{"formula": "Tl3KI4", "sg": "Cmmm, #65", "xc": "SevenNet-0 (machine-learned potential)", "formation energy [eV/atom]": -1.01}
{"formula": "CaOsFeP2", "sg": "I-4m2", "xc": "HSE06", "remark": "doubtful: it includes the strain energy of another functional's geometry", "formation energy [eV/atom]": -0.53}
{"formula": "Pd2Co3Fe3", "sg": "Fmmm, #69", "xc": "N12", "remark": "doubtful: it includes the strain energy of another functional's geometry", "formation energy [eV/atom]": 0.06}
{"formula": "CuRh3Cr2", "sg": "P4/mmm, #123", "xc": "PBEsol", "formation energy [eV/atom]": -0.04}
{"formula": "Rb2HgSe2", "sg": "C2/m", "xc": "PBEsol", "formation energy [eV/atom]": -0.81}
{"formula": "PtCoMn2", "sg": "P4/mmm, #123", "xc": "PET-OMat-S (machine-learned potential)", "formation energy [eV/atom]": -0.18}
{"formula": "TiBaP2", "sg": "R-3m, #166", "xc": "r2SCAN+SOC", "formation energy [eV/atom]": -1.10}
{"formula": "V8Ir", "sg": "I4/mmm", "xc": "PBEsol", "formation energy [eV/atom]": -0.23}
{"formula": "PtAg2I3Br", "sg": "Amm2, #38", "xc": "PBEsol", "formation energy [eV/atom]": -0.20}
{"formula": "C6H2B2Cl2S4", "sg": "P-1", "xc": "r2SCAN+D3(BJ)", "formation energy [eV/atom]": -0.32}
{"formula": "YLu2NbO7", "sg": "Cmcm", "xc": "r2SCAN", "formation energy [eV/atom]": -3.65}
{"formula": "Fe4Au2Pt", "sg": "Cmmm, #65", "xc": "MS-B86bl", "remark": "doubtful: it includes the strain energy of another functional's geometry", "formation energy [eV/atom]": -0.03}
{"formula": "GaZnCoIr", "sg": "F-43m, #216", "xc": "PET-OMat-S (machine-learned potential)", "formation energy [eV/atom]": -0.25}
{"formula": "Al3CoMn2", "sg": "P4/mmm, #123", "xc": "rSCAN", "remark": "doubtful: it includes the strain energy of another functional's geometry", "formation energy [eV/atom]": -0.39}
{"formula": "Co4NbTi", "sg": "R3m, #160", "xc": "PBEsol", "formation energy [eV/atom]": -0.27}
{"formula": "C18H12CuS12", "sg": "P-1, #2", "xc": "LAK", "remark": "doubtful: it includes the strain energy of another functional's geometry", "formation energy [eV/atom]": -0.01}
{"formula": "ordered GaP0.75As0.25", "sg": "R3m, #160", "xc": "r2SCAN", "formation energy [eV/atom]": -0.50}
{"formula": "ScY3O6", "sg": "R3, #146", "xc": "r2SCAN+D3(BJ)-ATM", "formation energy [eV/atom]": -3.87}
{"formula": "ordered Hg0.2Cd0.8Se", "sg": "I-4, #82", "xc": "PET-OMAD-S (machine-learned potential)", "formation energy [eV/atom]": -0.49}
{"formula": "Al4Ni2CoZr", "sg": "P4/mmm, #123", "xc": "r2SCAN", "formation energy [eV/atom]": -0.48}
{"formula": "ScPd6Pb2", "sg": "P-62m", "xc": "r2SCAN", "formation energy [eV/atom]": -0.46}
{"formula": "InAgTeSe", "sg": "P1, #1", "case": "P1-ordered, unlike-pair fraction 58%", "xc": "optPBE-vdW", "remark": "doubtful: it includes the strain energy of another functional's geometry", "formation energy [eV/atom]": -0.31}
{"formula": "Ge3Bi2Te6", "sg": "R-3m, #166", "xc": "r2SCAN+rVV10", "formation energy [eV/atom]": -0.13, "experiment": "formation enthalpy -234 kJ/mol"}
{"formula": "RuK4O4", "sg": "C2/m, #12", "xc": "r2SCAN", "formation energy [eV/atom]": -1.44}